Simulation summary

compound & symmetry & theory & remark & result \\
\hline
Sr$_2$Sc$_2$Sb$_2$S & #139 & r2SCAN+rVV10 & - & optical reflectivity R at 450 nm 38 %; optical reflectivity R at 550 nm 34 %; optical reflectivity R at 633 nm 33 %; optical reflectivity R at 650 nm 32 % \\
Cs$_3$AgCo$_2$Br$_8$ & #164 & r2SCAN+U+rVV10 shifted to the HSE06 gap & - & real part of the refractive index at 589 nm with the electric field perpendicular to c 1.83; index of refraction along c at a wavelength of 589 nm 1.86 \\
Am(NO$_3$)(SO$_4$)·3H$_2$O & #11 & r2SCAN+rVV10 shifted to the HSE06 gap & - & refractive index n (λ → ∞) 1.61; clamped-ion dielectric permittivity ε(∞) 2.60; n(589 nm) 1.63; birefringence Δn at long wavelengths 0.121; 589 nm birefringence 0.131; Abbe number V$_d$ 58 \\
BaCa2MgAu4 & R-3m & r²SCAN & - & E$_{form}$ -0.71 eV per atom \\
ScFeOs & #74 & r²SCAN & - & E$_{form}$ -0.37 eV per atom \\
TlMnUS$_3$ & #63 & r²SCAN & - & maximum spin moment within an atomic sphere 3.88 Bohr magnetons; energy difference E$_{non}$-AM − E$_{AM}$ between the most stable non-altermagnetic and altermagnetic orders -56 meV per magnetic atom \\
Ca$_2$Ni$_4$GaP$_3$ & #115 & r²SCAN & - & ε$_2$^inter(0.5 eV) 46; ε$_2$^inter(0.75 eV) 30; ε$_2$^inter(1 eV) 25; ε$_2$^inter(1.25 eV) 18; ε$_2$^inter(1.5 eV) 14; ε$_2$^inter(2 eV) 9.9 \\
PdGa2Br8 & C2/m & r2SCAN+rVV10 shifted to the HSE06 gap & - & absorption threshold for vertical transitions at α = 1 μm⁻¹ 2.77 eV; calculated absorption onset energy minus bandgap 0.13 eV; absorption threshold for vertical transitions at α = 10 μm⁻¹ 3.27 eV; linear absorption coefficient (direct transitions, 589 nm) 0.00 per μm; ideal solar cell efficiency for a 0.5 μm thick absorber with direct absorption only 6.9 % \\
MnN$_2$S$_2$ & #2 & r2SCAN+rVV10 & - & first-neighbor distance r(N–N) 1.09 Å; distance between the nearest manganese and sulfur atoms 2.33 Å \\
WRh6Pt & C2/m & r²SCAN & - & DOS at the Fermi level (SOC included) 1.17 per eV per atom; cohesive energy per atom with spin-orbit coupling (SOC) 5.68 eV per atom \\
Y$_4$AuTeSe$_2$ & #10 & r2SCAN+rVV10 & - & calculated band gap E$_g$ 0.00 eV \\
CsAgThSe$_3$ & #63 & r2SCAN+rVV10 & - & E_above_hull 0.0 meV/atom; cohesive energy 4.61 eV per atom; volumetric mass density 6.31 g/cm3; formation energy per atom including spin-orbit coupling -1.546 eV per atom \\
Mg$_2$AgSn$_2$ & #65 & r²SCAN & elastically unstable & C$_{11}$ 79.2 GPa; C$_{12}$ 53.8 GPa; C$_{13}$ 34.0 GPa; C$_{22}$ 75.8 GPa; C$_{23}$ 36.9 GPa; C$_{33}$ 83.6 GPa \\
CaAgCrCl6 & P-31c & r2SCAN+U & - & electron effective mass m* 3.00 m_e \\
Rb4Ta2S11 & Pca21 & r2SCAN+rVV10 & - & first-neighbor distance r(S–S) 2.07 Å; distance between the nearest tantalum and sulfur atoms 2.24 Å; distance between the nearest rubidium and sulfur atoms 3.19 Å \\
C6H6BClO2 & P21/c & r2SCAN+rVV10 & - & electric field gradient V$_{zz}$ at B 3.07 ×10²¹ V/m²; η of the EFG at B 0.44; abs(C$_Q$) for B 3.02 MHz; maximum boron nuclear quadrupole resonance (NQR) frequency 1.56 MHz; electric field gradient V$_{zz}$ at Cl 34.6 ×10²¹ V/m²; η of the EFG at Cl 0.14 \\
RbAgUSe$_3$ & #63 & r2SCAN+rVV10 & - & avg. Bader vol. (Rb) 27.7 Å3; avg. Bader vol. (Ag) 20.7 Å3; avg. Bader vol. (U) 20.7 Å3; avg. Bader vol. (Se) 33.8 Å3 \\
half-Heusler TiNiPb & #216 & r2SCAN shifted to the HSE06 gap & - & linear absorption coefficient (direct transitions, 589 nm) 68 per μm; ideal solar cell efficiency for a 0.5 μm thick absorber with direct absorption only 4.6 % \\
Ca4CuAl3 & Pmm2 & r²SCAN & - & DOS at the Fermi level 0.57 per eV per atom \\
CsMgVCl$_6$ & #5 & r2SCAN+U+rVV10 shifted to the HSE06 gap & - & refractive index (589 nm, 37° from c) 1.69; 589 nm refractive index along an indicatrix axis inclined at 4° to b 1.71; refractive index at 589 nm in a direction 38° from the a axis 1.71 \\
K$_2$InVI$_6$ & #146 & r2SCAN+U+rVV10 & - & distance between the nearest vanadium and iodine atoms 2.88 Å; distance between the nearest indium and iodine atoms 3.08 Å; distance between the nearest potassium and iodine atoms 3.43 Å \\
Rb$_2$SrCu$_3$F$_{12}$ & #12 & r²SCAN & - & DOS at the Fermi level 0.21 per eV per atom \\
Rh$_2$O$_3$(II) & - & r²SCAN & - & electron effective mass m* 1.40 m_e \\
Sc2Pt2Ga3Si & Cm & r²SCAN & - & DOS at the Fermi level (SOC included) 0.25 per eV per atom \\